compound & space group & case & method & result & measured \\
\hline
(11$\bar{1}$)-oriented TlSb$_{3}$S$_{5}$ surface & #14 & - & r²SCAN+rVV10 & IP 5.39 eV & - \\
Hf$_{3}$C$_{2}$S & #194 & - & r2SCAN & calculated band-gap energy 0.00 eV & - \\
ZnGa$_{2}$S$_{4}$ (zinc thiogallate) & #111 & - & r2SCAN & ρ 3.81 g/cc; formation energy with respect to competing phases 9 meV atom⁻¹; cohesive energy E$_{c}$ 3.59 eV atom⁻¹ & ZnGa2S4 (thiogallate, I-4): density = 3.8 g/cm³ \\
CaAl$_{2}$Ge$_{2}$ & #164 & - & vdW-DF-cx & formation enthalpy -0.44 eV atom⁻¹ & - \\
HfTiZnN & #186 & - & r2SCAN & V/N 14.3 Å3/atom & - \\
Mg(OH)F & Pnma & (011) surface & r2SCAN & surface energy σ 0.75 J/m2 & - \\
Sr$_{3}$Au$_{4}$Ge$_{4}$ & #71 & - & r2SCAN & formation enthalpy -0.65 eV atom⁻¹ & - \\
TaPd & P4/nmm & (001) surface & r2SCAN & E$_{vac}$ − E$_{F}$ 4.87 eV & - \\
Y2Te3 & Fddd & - & r²SCAN, on the structure from HSE06, of the electrons alone, at long wavelengths & refractive index from the r2SCAN meta-GGA 2.829; Δn (r2SCAN) 0.039 & - \\
chalcopyrite MgSnAs$_{2}$ & - & - & PBEsol, with the gap widened to HSE06's & electronic dielectric constant with a scissor shift to the HSE06 band gap 9.6; static relative permittivity ε$_{r}$ with the bandgap opened to match HSE06 12.0 & - \\
CsNa$_{2}$BN$_{2}$ & #139 & - & HSE06 & V/N 16.7 Å3/atom & - \\
FeCo$_{3}$Ge & #198 & - & r2SCAN & V/N 11.8 Å3/atom & - \\
Ga$_{2}$GeS & #122 & - & r2SCAN & ρ 4.59 g/cc; formation energy with respect to competing phases 9 meV atom⁻¹; cohesive energy E$_{c}$ 3.50 eV atom⁻¹ & - \\
TiV$_{5}$C$_{4}$ & #12 & - & r2SCAN & bulk modulus 232 GPa & - \\
MgBe$_{2}$As$_{2}$ & #164 & - & Boltzmann equation in r²SCAN & r2SCAN BTE coherent share of κ$_{lat}$ at 300 K 1.45 %; r2SCAN Boltzmann-transport lattice thermal conductivity anisotropy (highest/lowest direction) at 300 K 1.63; minimum over directions of the lattice thermal conductivity κ$_{l}$ at 300 K from r2SCAN Boltzmann transport 8.27 W/mK; mean ratio of phonon line width to phonon frequency at 300 K (DFT-BTE, r2SCAN) 1.23 %; avg. lattice thermal conductivity (LTC) at 300 K with the r2SCAN meta-GGA 11.7 W/mK & - \\
CaLaNi & #63 & - & r2SCAN & net spin moment 0.00 μ_B/atom & - \\
Li$_{3}$CdTl$_{2}$ & #123 & - & the Boltzmann equation for a metal (on r²SCAN's electron-phonon coupling, with PBEsol's spin-orbit correction) & r2SCAN electron mean free path at 300 K, including any spin-orbit correction 6.4 nm; intrinsic (phonon-limited) resistivity ρ$_{e}$-ph at T = 300 K (r²SCAN plus SOC correction, if any) 19.50 μΩ-cm; electrical resistivity of a square nanowire 8 nm wide at 300 K (r2SCAN, with any SOC correction) 25.9 μΩ-cm; Drude momentum relaxation time of electrons at 300 K in r2SCAN, with any spin-orbit coupling correction included 5.2 fs; ρ$_{max}$/ρ$_{min}$ over crystal directions 1.08; ρ$_{ph}$(300 K) along the most conductive axis 19.03 μΩ-cm & - \\
La$_{4}$Fe$_{3}$IrSi$_{4}$ & #115 & - & r2SCAN & ρ 6.92 g/cc; formation energy with respect to competing phases 84 meV atom⁻¹; cohesive energy E$_{c}$ 5.22 eV atom⁻¹; density of states at the Fermi energy 0.77 per eV per atom & - \\
Mg2Cd3Se5 & Cmc21 & - & r²SCAN, for one domain at 0 K & absolute c-axis piezoelectric strain coefficient d$_{33}$ 7.2 pC/N & - \\
La2CoC & Immm & - & r2SCAN & largest atom-resolved magnetic moment 0.44 Bohr magnetons; saturation magnetization 0.00 T; absolute spin polarisation at the Fermi level 0.00 %; lowest energy among non-FM spin configurations, referenced to FM -42 meV per magnetic atom & - \\
(0001)-oriented Ba$_{3}$CdO$_{4}$ surface & #167 & - & r2SCAN & IP 3.12 eV & - \\
GeS$_{2}$ (germanium disulfide) & #227 & (100) surface & r2SCAN & IP 6.28 eV & - \\
CdZn$_{4}$Se$_{5}$ & #119 & - & phonons at Γ and the response to a field (r²SCAN+rVV10) & static dielectric constant ε$_{s}$ (AMSET input) 9.5; effective phonon energy for polar optical scattering 29 meV & - \\
BaMnTeO6 & P312 & - & r2SCAN & formation enthalpy -2.06 eV atom⁻¹ & - \\